Computed values

In experiments on SiC (4H, P63mc), the defect level below the conduction band is 1.45 eV (for W, deep donor (+/0), approximate optical photoionization threshold, photo-induced absorption threshold). At the DFT-HSE06 level, W on Si's site in 4H-SiC (P63mc) (on the 2a site with 4 C neighbours at a mean 1.88 Å) (remark: spin-orbit coupling matters here, and is left out; less sure for a partly filled d or f shell; the host's gap may be too narrow) shows a (+2/+1) charge transition level above the VBM of 1.03 eV, a (+2/+1) charge transition level below the CBM of 2.10 eV, a (+1/0) charge transition level above the VBM of 1.68 eV and a (+1/0) charge transition level below the CBM of 1.45 eV.

At the DFT-r2SCAN level, the Mg_Si–H_i pair in α-quartz silicon dioxide (P3_221) (total magnetic moment 1 μB for q = 0 and 0 μB for q = -1) (remark: this method missed its lab check) shows a (0/−1) charge transition level above the VBM of 1.29 eV and a (0/−1) charge transition level below the CBM of 5.31 eV.

According to DD-RSH-CAM + a hydrogenic model with r²SCAN's band mass, the Cu_i defect in B-tantalum(V) oxide (C2/c) (remark: a lower state may be missing; less sure for a partly filled d or f shell; this method missed its lab check) has a (+1/0) charge transition level above the VBM of 5.63 eV and a (+1/0) charge transition level below the CBM of 0.03 eV.

At the DD-RSH-CAM level, Ta on Y's site in YAl3N4 (Cm) (an ordered alloy) (remark: spin-orbit coupling matters here, and is left out; less sure for a partly filled d or f shell) shows a (+2/+1) charge transition level above the VBM of 3.36 eV, a (+2/+1) charge transition level below the CBM of 0.91 eV, a (+1/0) charge transition level above the VBM of 3.61 eV and a (+1/0) charge transition level below the CBM of 0.66 eV.

At the PBEsol on r²SCAN geometries level, an added Ir atom in a-SiO2 (ensemble mean over amorphous models, lowest-energy site in each) (remark: not checked against measurements; a learned potential made the glass; this method may prefer other sites) shows a (+2/+1) charge transition level above the VBM of 0.84 eV and a (+1/0) charge transition level above the VBM of 2.23 eV.

According to DFT-HSE06, P on O's site in MgO (Fm-3m) (remark: the host's gap may be too narrow; not checked against measurements) has a (+3/+1) charge transition level above the VBM of 2.10 eV, a (+3/+1) charge transition level below the CBM of 4.44 eV, a (+1/0) charge transition level above the VBM of 2.16 eV, a (+1/0) charge transition level below the CBM of 4.37 eV, a (0/−1) charge transition level above the VBM of 3.13 eV and a (0/−1) charge transition level below the CBM of 3.40 eV.

At the dielectric-dependent range-separated hybrid r²SCAN level, In substituting for Sn in free-standing monolayer 1T-SnS2 (remark: one charge is never the lowest in HSE06 (negative U); such values missed their lab check) shows a (+1/0) charge transition level above the VBM of 1.63 eV, a (+1/0) charge transition level below the CBM of 1.96 eV, an absolute (+1/0) transition level (vacuum level = 0) of -6.40 eV, a (0/−1) charge transition level above the VBM of 1.13 eV, a (0/−1) charge transition level below the CBM of 2.46 eV and an absolute (0/-1) transition level (vacuum level = 0) of -6.90 eV.

At the HSE06 + a hydrogenic model with r²SCAN's band mass level, O on N's site in Ta3N5 (Cmcm) (on the 8f site with 3 Ta neighbours at a mean 2.01 Å) (remark: this method missed its lab check) shows a (+1/0) charge transition level above the VBM of 2.27 eV and a (+1/0) charge transition level below the CBM of 0.00 eV.